{"compound": "In3AlSb4", "space_group": "Pmm2", "system": "-0.75% biaxial strain in the (100) plane", "method": "PBE0", "calculated electronic band gap [eV]": 1.49}
{"compound": "Ti2LaKO6", "space_group": "P4/mmm, no. 123", "method": "DFT (PBEsol)", "mass per unit volume [g/cc]": 5.187, "average nearest-neighbor distance [Å]": 2.102}
{"compound": "Sn3ZrS8", "space_group": "R-3m, no. 166", "system": "(0001) in-plane biaxial strain of +0.75%", "method": "DFT (r2SCAN)", "average volume per atom [Å³/atom]": 24.1}
{"compound": "Sn2SrCaO6", "space_group": "P4/mmm, no. 123", "system": "at a pressure of 4 GPa", "method": "RPBE", "average electron effective mass [m_0]": 0.22}
{"compound": "TiW", "space_group": "Cmmm", "system": "-3% uniaxial strain along [010]", "method": "EAM (force field)", "lowest zone-center optical phonon frequency (negative if imaginary) [cm^-1]": 116.0}
{"compound": "ZnCdS2", "space_group": "R3m, no. 160", "system": "constrained to the CdZnSe2 lattice", "method": "HSE06@PBE", "calculated electronic band gap [eV]": 1.96}
{"compound": "V3NbO8", "space_group": "Cmmm, no. 65", "method": "DFT (PBEsol)", "lattice constant a [Å]": 6.492, "b [Å]": 6.524, "c-axis lattice parameter [Å]": 5.773, "mass per unit volume [g/cc]": 5.076, "average nearest-neighbor distance [Å]": 1.932}
{"compound": "Ti2SrBaO6", "space_group": "Cm, no. 8", "system": "(010) in-plane biaxial strain of -1.6%", "method": "DFT (PBEsol)", "largest Ba–ligand distance in the first coordination shell [Å]": 2.834, "strain perpendicular to the (010) plane [%]": 0.877}
{"compound": "RuWO4", "space_group": "P-6m2, no. 187", "method": "r2SCAN+D3(BJ)-ATM", "remark": "doubtful", "average volume per atom [Å³/atom]": 11.5}
{"compound": "TiF2Br2", "space_group": "Cmmm", "system": "-1% biaxial strain in the (010) plane", "method": "DFT (LDA)", "strain energy per atom [meV per atom]": 2.655, "direction-averaged in-plane stress σip (positive for tension) [GPa]": -1.919}
{"compound": "Ga4TeSe2S", "space_group": "P3m1", "system": "P3m1 order with 0% unlike pairs", "method": "HSE06@PBE", "calculated electronic band gap [eV]": 1.01}
{"compound": "B1 ZrN", "system": "uniaxial strain ∥ [001]: +2.25%", "method": "AM05", "density of states within about 0.2 eV of the Fermi energy [states/eV per atom]": 0.334, "average electron speed at the Fermi level [10⁵ m/s]": 10.05, "strain energy per atom [meV per atom]": 9.167, "uniaxial stress (tension positive) [GPa]": 10.69}
{"compound": "Zn3CdO4", "space_group": "Cm, no. 8", "system": "P1 site ordering, fraction of unlike pairs = 46%", "method": "DFT (PBEsol)", "mass per unit volume [g/cc]": 6.016, "average nearest-neighbor distance [Å]": 1.998, "lattice constant a [Å]": 10.72, "b [Å]": 6.643, "c-axis lattice parameter [Å]": 7.856, "conventional unit-cell parameter β [°]": 132.7}
{"compound": "ZnPbSSe", "space_group": "P3m1, no. 156", "method": "PET-OMat-S (machine-learned potential)", "average volume per atom [Å³/atom]": 29.3}
{"compound": "Ru2CoSn", "space_group": "Fm-3m", "method": "DFT (PBE)", "calculated electronic band gap [eV]": 0.00}
{"compound": "Al6NbCo", "space_group": "C2/m, no. 12", "method": "DFT (LDA)", "average volume per atom [Å³/atom]": 14.3}
{"compound": "HfTiGeSi3", "space_group": "C2", "system": "+1% uniaxial strain along [100], other dimensions held", "method": "DFT (PBEsol)", "average nearest-neighbor distance [Å]": 2.602, "minimum first-shell distance around Ge [Å]": 2.597, "largest Ge–ligand distance in the first coordination shell [Å]": 3.314}
{"compound": "MoW", "space_group": "Cmmm, no. 65", "system": "uniaxial strain ∥ [001]: -1.6%", "method": "DFT (PBE)", "average volume per atom [Å³/atom]": 15.9}
{"compound": "AgW4Ta3", "space_group": "Pm, no. 6", "system": "at a pressure of 5 GPa", "method": "DFT (PBE)", "average volume per atom [Å³/atom]": 16.7}
{"compound": "In2AlN3", "space_group": "P-3m1", "method": "DFT (PBE)", "remark": "doubtful: it includes the strain energy of another functional's geometry", "formation energy from the elements [eV per atom]": -0.06}
{"compound": "Cu3S2Se", "space_group": "P-6m2", "method": "DFT (PBEsol)", "formation energy from the elements [eV per atom]": -0.20}
{"compound": "Sr2MnS4", "space_group": "I4/mmm", "system": "+1.2% biaxial strain in the (001) plane", "method": "DFT (PBEsol)", "lattice constant a [Å]": 4.591, "c-axis lattice parameter [Å]": 14.64, "mass per unit volume [g/cc]": 3.856, "average nearest-neighbor distance [Å]": 2.488, "minimum first-shell distance around Sr [Å]": 2.900, "largest Sr–ligand distance in the first coordination shell [Å]": 3.261}
{"compound": "Al3YO6", "space_group": "C2/m, no. 12", "method": "DFT (PBE)", "average volume per atom [Å³/atom]": 11.7}
{"compound": "VAlSe4", "space_group": "I-4, no. 82", "system": "(001) in-plane biaxial strain of -2.4%", "method": "DFT (PBEsol)", "average volume per atom [Å³/atom]": 24.4}